DFT results

1. Zn2SiSe4 in I-42m, no. 121: r²SCAN energy offset between the first and second valence bands 0.58 eV